An O atom (bonded to 1 Ga and 2 Zn; 3.54 Å from the defect) at an O vacancy (charge 0; the missing O was bonded to 1 Ga and 2 Zn; nearest metals Zn at 1.6 Å, Zn at 1.6 Å, Ga at 1.6 Å, Zn at 3.2 Å and Zn at 3.4 Å) in Ga-Zn-O in the amorphous phase (Ga:Zn at. ratio 1:5) was studied in LAK on r2SCAN geometries (remark: such values missed their lab check; a learned potential made the glass), where its nuclear quadrupole coupling constant C_Q of ¹⁷O equals 3.97 MHz. one Nb atom filling a monovacancy 3.0 Å beneath the Ru(10-10) surface was studied in BEEF-vdW on rescaled rev-vdW-DF2 geometries (remark: the same calculation in rev-vdW-DF2 missed its lab check on pure metals), where its formation energy of substitutional Nb on the Ru site (referenced to the elemental solids) equals -0.87 eV and its segregation energy ΔE_seg referenced to a like site 4.6 Å beneath the surface (negative values favour this site) equals -0.25 eV. Within transition-state theory on r2SCAN+rVV10, an individual Ni adatom at the Au(111) B-step with triangular microfacets (remark: this method missed its lab check on barriers; the adatom is metastable, as it's lower once it enters or rearranges the surface) is found to have a single-path rate of adatom descent at the step via the hopping mechanism at 25 °C of 130000 s⁻¹, a single-path rate of adatom descent at the step via the hopping mechanism at 100 °C of 4e+06 s⁻¹, a single-path rate of adatom descent at the step via the hopping mechanism at 250 °C of 2e+08 s⁻¹ and a single-path rate of adatom descent at the step via the hopping mechanism at 400 °C of 1.7e+09 s⁻¹. An In atom (bonded to 6 O; to 7 O without the defect; 2.74 Å from the defect) at an O vacancy (charge 0; the missing O was bonded to 4 In; nearest metals In at 1.7 Å, In at 2.3 Å, In at 2.6 Å, In at 2.7 Å and Ga at 2.9 Å) in amorphous In-Ga oxide (In:Ga = 3:1) was studied in LAK on r2SCAN geometries (remark: such values missed their lab check, which had only other elements; a learned potential made the glass; it may ionize in a larger cell), where its nuclear quadrupole interaction constant C_Q(¹¹⁵In) equals 137 MHz. Within PBEsol on r2SCAN+rVV10 geometries, perovskite-phase BaZrO3 with Ge occupying 1 of the Zr sites in 8 formula units (stress-free, space group Pm-3m, pseudocubic axes a ≤ b ≤ c) (remark: this method missed its lab check; its symmetry isn't settled) is found to have an optical dielectric constant ε_opt (E ∥ a) of 4.94, a b-axis optical permittivity of 4.94 and an ε^∞_cc of 4.94. Within r2SCAN+rVV10//rev-vdW-DF2, formation of cyclo[CCHCH(O)CHCH]* and H* from cyclo[CH(O)CHCHCHCH]* on the Ir(100) facet (remark: not checked against measurements) is found to have a reaction energy relative to isolated adsorbed species, without coadsorbate interactions of 0.24 eV. an As vacancy near the interface of Al2O3 on In-terminated InAs(001) (5.1 Å into the InAs from interface 1, the upper cation-terminated (001) face of InAs against Al2O3, at a site bonded to 4 In) was studied in HSE06 (remark: one site in one model), where its net spin magnetic moment in charge state -1 equals 0.00 μB and its R_min(In-In) across the vacancy (charge -1) equals 3.09 Å. A Zn atom (bonded to 4 O at 1.95 to 1.99 Å) in In-Zn-O in the amorphous phase (In:Zn at. ratio 1:2) (no defects, quench #4) was studied in HSE06 on r2SCAN geometries (remark: such values missed their lab check; a learned potential made the glass), where its ⁶⁷Zn quadrupolar coupling constant C_Q equals 8.2 MHz. RhCl(CO)2 + HBr → RhHBrCl(CO)2 (gas phase, oxidative addition) was studied in transition-state theory with Eckart tunneling on CCSD(T)//ωB97X-D3(BJ) (remark: the same calculation in ωB97M-V missed its lab check on rates; overstated, as the saddle lies below the reactants; may be far slower at low pressure; its basis overbinds saddles with such heavy atoms, so the barrier is probably too low), where its log₁₀ of the second-order rate constant (cm³ molecule⁻¹ s⁻¹) in the infinite-pressure limit at 100 °C equals -9.6, its log₁₀ of the second-order rate constant (cm³ molecule⁻¹ s⁻¹) in the infinite-pressure limit at 200 °C equals -9.8, its log₁₀ of the second-order rate constant (cm³ molecule⁻¹ s⁻¹) in the infinite-pressure limit at 300 °C equals -10.3 and its log₁₀ of the second-order rate constant (cm³ molecule⁻¹ s⁻¹) in the infinite-pressure limit at 400 °C equals -10.6. AlH2F* dissociation to AlH2* + F* on the RuAl(110) surface exposing both Al and Ru was studied in harmonic transition-state theory on optB88-vdW//rev-vdW-DF2 (remark: the same calculation in rev-vdW-DF2 missed its lab check on barriers), where its log10 of the forward rate constant in s⁻¹ at 200 °C equals -2.3, its log10 of the forward rate constant in s⁻¹ at 300 °C equals 0.3, its log10 of the forward rate constant in s⁻¹ at 400 °C equals 2.1, its log10 of the reverse rate coefficient in s⁻¹ per surface site at 300 °C, for unit coverages of the reacting species equals 13.0 and its log10 of the reaction probability per incident gas molecule at 300 °C equals 0.0. Within DD-RSH-CAM + a hydrogenic model with r2SCAN's band mass, Ba on Bi's site in rhombohedral Bi2Te3 in R-3m (remark: spin-orbit coupling matters here, and is left out; this method missed its lab check) is found to have a (0/-) acceptor level above the valence band of 0.00 eV and a (0/-) acceptor level below the conduction band of 0.70 eV. Hafnium-site gallium paired with hafnium-site scandium in ordered Hf0.5Zr0.5O2 in Pc (polar orthorhombic phase, Hf and Zr in alternate (001) planes, charge -1, spin 1/2, about C1 symmetry, nucleus: Sc with 7 O at 2.05 to 2.41 Å, part of the defect, 2.41 Å from the atom with the most spin) was studied in PBEsol on HSE06 geometries (remark: this charge is never the stable one), where its spin density integrated over the atom's Voronoi cell equals -0.007 electrons. Within harmonic transition-state theory on r2SCAN+rVV10//rev-vdW-DF2, CH3CC* dissociation to CH2CC* + H* on the HfN(100) surface exposing both Hf and N (remark: the same calculation in rev-vdW-DF2 missed its lab check on barriers) is found to have a log10 of the forward rate constant in s⁻¹ at 200 °C of 2.7, a log10 of the forward rate constant in s⁻¹ at 300 °C of 4.4, a log10 of the forward rate constant in s⁻¹ at 400 °C of 5.5 and a log10 of the reverse rate coefficient in s⁻¹ per surface site at 300 °C, for unit coverages of the reacting species of 0.5. isolated N adatom on an unsupported 1T-SnSe2 monolayer was studied in dielectric-dependent range-separated hybrid r2SCAN (remark: the defect holds the carrier little better than the perfect sheet does; the same atoms are lower as another defect; a charge is only barely stable; such values missed their lab check), where its (2+/+) double donor level above the valence band equals 0.30 eV, its (2+/+) double donor level below the conduction band equals 2.06 eV and its ε(+2/+1) vs. vacuum equals -6.75 eV. A surface As atom (bonded to Ga, and to N of the adsorbate; 0.1 Å above the adsorbate-free surface's top heavy atom) beside reacted NF3 (split into FN (on As and Ga) and 2 × F (on Ga)) on clean (110)-oriented GaAs surface (surface coverage 0.74 nm⁻²) was studied in PBEsol ΔSCF on r2SCAN+rVV10 geometries (remark: its lab check passed, but had no case like this; its calibration, in a metal, may not carry over; other products may be lower; less sure, as electrons probably drifted into a level that the hole pulls down), where its EB(As 3d5/2) (adsorbate-free surface E_vac = 0, calibrated to one experimental line) equals 46.44 eV. Within rev-vdW-DF2, the reaction H2* → 2 H* on Al-terminated Al3Ta(110) precovered with 8.6 CH3 per nm² (slab cell with a surface area of 1.4 nm²) (remark: this method missed its lab check on clean surfaces' barriers; the layer has a lower arrangement that the search missed; the saddle is mainly another motion than the bond's breaking) is found to have an energy barrier for the surface reaction from the adsorbed initial state of 0.69 eV and a transition-state energy relative to the gas-phase reactant of 0.63 eV. Within DD-PBE0, H at an interstitial site in amorphous In-W-Zn oxide (In:W:Zn = 3:1:2 at. ratio) (site-averaged value) (remark: a learned potential made the glass; not checked against measurements; leaves out levels buried in the valence band, so may be too shallow) is found to have an EKS − E_CBM of the filled defect level, charge -1, hydroxyl plus two trapped electrons of -2.22 eV. gaseous MgCp(SiH3)⁺ (doublet, cation of: (cyclopentadienyl)(silyl)magnesium) was studied in ωB97X-D3(BJ), where its Hirshfeld atomic charge of Mg equals 0.65 e, its Hirshfeld fragment charge of Cp equals -0.02 e, its net Hirshfeld charge of the SiH3 fragment equals 0.37 e, its Hirshfeld spin population on the Mg atom equals 0.27, its sum of Hirshfeld atomic spin populations over the Cp ligand equals 0.03 and its sum of Hirshfeld atomic spin populations over the silyl ligand equals 0.71. Mg on Ti's site in rutile TiO2 in P42/mnm (net spin 1 μB at charge -1 and 0 μB at charge -2) was studied in HISS + one-dimensional multiphonon theory with HSE06 coupling (remark: one charge is never the lowest (negative U); depends on the cell's size; the host also self-traps holes; from an extrapolated curve; other routes probably dominate; such values missed their lab check badly, and real capture can be far faster), where its direct MPE hole capture cross section at 300 K (initial charge -2) equals 4.9e-15 cm². Within PBEsol, the band of the antisymmetric deformation of CH3 bonded to Si (6 modes per cell) at the reacting site after the step N-H* + SiMe3(NMe2) → N-SiMe3* + HNMe2 on (10-10) surface of β-Si3N4 bearing 4.5 NH2 and 4.5 NH per square nanometer (1.3 nm² per periodic cell) (remark: such values missed their lab check in r2SCAN+rVV10; the product may have lower forms) is found to have an ω_harm (intensity-weighted mean) of 1389 cm⁻¹. Within ωB97M-V/C-PCM//B3LYP-D4, Si-Si bond cleavage in SiH2F-SiH3 (a cluster model of silicon) by OH⁻ in aqueous solution (associative pathway, 3 additional explicit waters, etchant concentration 1 mol/L) (remark: this method missed its lab check; rough, as its top isn't a saddle) is found to have a log10(k_Eyring/s⁻¹) per bond at 25 °C with 1 mol/L etchant of 6.5. An H on metal at an O vacancy holding two H (charge 0) in Ga-Zn-O in the amorphous phase (Ga:Zn at. ratio 2:1) was studied in r2SCAN (remark: such values missed their lab check, which had only other elements; a learned potential made the glass), where its average absolute value of C_Q(²H) across 16 sites equals 0.078 MHz, its unsigned quadrupolar coupling C_Q of the ²H nucleus, lowest value among 16 sites equals 0.053 MHz, its largest absolute ²H quadrupole coupling constant C_Q among 16 sites equals 0.096 MHz, its 1σ spread in the magnitude of C_Q(²H) across 16 sites equals 0.012 MHz, its magnitude of the ²H quadrupole coupling constant C_Q (e²qQ/h), mean of 5 sites bonded to 1 Ga equals 0.077 MHz and its magnitude of the ²H quadrupole coupling constant C_Q (e²qQ/h), mean of 3 sites bonded to 2 Ga equals 0.094 MHz. Within r2SCAN+rVV10, the band of the bend of OH bonded to Hf and Si (mixed with the bend of OH bonded to Hf; Hf-O stretch of OH bonded to Hf; the lower in wavenumber of 2 such; 2 modes per cell) at the reacting site before the step Hf-O-H* + SiMe3(NMe2) → Hf-O-SiMe3* + HNMe2 (earlier: HfCl4 binds at O-H and loses Cl as HCl, then H2O replaces the grafted group's Cl with OH, releasing HCl (three times)) on low-cristobalite SiO2(101) (single-silanol coverage: 4.9 nm⁻²) (1.6 nm² per periodic cell) (remark: less sure, as it couples to atoms that were held) is found to have a relative weight of the specified vibration in the band of 41 %. Within r2SCAN, the cubic KTO (100) surface in Pm-3m (cubic perovskite structure, 16.0 Å slab, relaxed in the 1×1 cell, cut between atomic planes 2.00 Å apart, with K and O outermost on one side and Ta and O on the other, on the side cut with Ta and O outermost, for the Ta atom 0.26 Å below the outermost atom) (remark: may depend on the slab's thickness) is found to have an outward relaxation relative to the bulk-terminated position of -0.05 Å, a lateral displacement relative to the bulk-terminated position of 0.00 Å, a partial charge from Bader analysis of 2.87 e and a shortest tantalum-oxygen distance of 1.817 Å. Within ωB97X-D3(BJ), the reactant complex of the gas-phase abstraction Cu(Me-amd) + Cl → Cu(CH3NC(CH3)NCH2) + HCl (doublet; Me-amd: N,N'-dimethylacetamidinate) is found to have a length of the C–H bond that is cleaved in the reaction of 1.10 Å, a Mayer bond index of the C-H bond that the reaction cleaves of 0.96, a Cl-H internuclear distance for the bond formed in going from reactants to products of 4.56 Å and a MBO of the Cl–H bond that forms in the reaction of 0.00. Within rev-vdW-DF2//r2SCAN+rVV10, the ligand transfer Cl* + Hdmae → dmae* + HCl (dmae = 2-dimethylaminoethoxide), which hands dmae to a top Cu atom (originally bonded to 3 Cl) on CuCl(110) slab (1.60 nm² slab cell) (remark: r2SCAN+rVV10 missed its lab check on barriers; a bond has opened before the start, over an unknown barrier; a lower path may exist; other bonds change too; the saddle may be that of another motion; the whole slab distorted, so it may not be the real surface) is found to have a reaction barrier with respect to the adsorbed reactant of 1.70 eV. Cd adatom on free-standing 1L 1H-MoTe2 with one V_Mo point defect (landing site, 62 atoms in the sheet supercell) was studied in r2SCAN+rVV10, where its highest occupied eigenvalue aligned to the electrostatic vacuum potential on the atom's side equals -4.70 eV and its ε_LUMO relative to E_vac on the atom's side equals -4.26 eV. Within r2SCAN+rVV10, initially unpassivated GaN(10-10) with chlorine adsorbed to an areal density of 2.0 atoms/nm² (0.99 nm² slab cell) is found to have an average Bader charge on added Cl atoms coordinated to 1 Ga of -0.61 e and a mean length of the Cl-Ga bonds formed by added Cl with Ga coordination number 1 of 2.157 Å. An O atom (bonded to 2 Ga and 1 Zn; to 1 In, 2 Ga and 1 Zn without the defect; 2.62 Å from the defect) at an O vacancy holding two H (charge 0; as two H on metals; the missing O was bonded to 2 In, 1 Ga and 1 Zn; nearest metals Zn at 1.7 Å, Ga at 2.0 Å, In at 2.8 Å, In at 2.8 Å and In at 3.2 Å) in amorphous In-Ga-Zn-O (In:Ga:Zn = 3:2:1) was studied in r2SCAN (remark: not checked against measurements; a learned potential made the glass; includes a lasting rearrangement of the glass; with the core hole its sign may differ), where its initial-state O 1s core-level binding energy shift relative to the O average in the defect-free film equals -0.28 eV and its initial-state chemical shift of the O 1s XPS binding energy from the same atom's defect-free value equals -0.37 eV. Within r2SCAN+rVV10, hexafluoroacetylacetone (enol) adsorbed on bare TiN(111), ending in Ti (not dissociated, surface concentration 1.08E14 cm-2) (remark: the slab's magnetism is unchecked; the slab's magnetism is probably much exaggerated; at best metastable, as a reacted form is lower in r2SCAN+rVV10) is found to have a shortest bond from adsorbate F to surface Ti of 2.42 Å, a shortest bond from adsorbate C to surface Ti of 2.08 Å, a shortest bond from adsorbate O to surface Ti of 2.04 Å, a largest C-O bond length change, adsorbed minus free molecule of 0.197 Å, a largest Δr(C–C) upon adsorption of 0.136 Å and a largest C-F bond length change, adsorbed minus free molecule of 0.085 Å. A neutral vacancy on the nickel sublattice in trigonal Ni2Al3 in P-3m1 (chemical potentials bounded by the elemental phases or spontaneous vacancy formation, competing compounds not considered) was studied in optB86b-vdW on r2SCAN geometries (remark: not checked against measurements), where its formation energy in the Ni-rich limit equals 1.96 eV and its formation energy in the Al-rich limit equals 0.42 eV. A surface O atom (bonded to H and 3 Zn; donating an H bond to Br; 1.8 Å below the adsorbate-free surface's top heavy atom) beside reacted HBr (split into Br (on Zn) and H (on O)) on fluorinated ZnO(10-10) surface of wurtzite, 11.9 F per nm² (surface coverage 0.75 nm⁻²) was studied in HSE06 ΔSCF on r2SCAN+rVV10 geometries (remark: its lab check passed, but had no case like this; the surface is metastable, as it has a lower form; other products may be lower), where its EB(O 1s) (adsorbate-free surface E_vac = 0, calibrated to one experimental line) equals 538.91 eV and its O 1s chemical shift referenced to the substrate's own O 1s line equals 1.66 eV.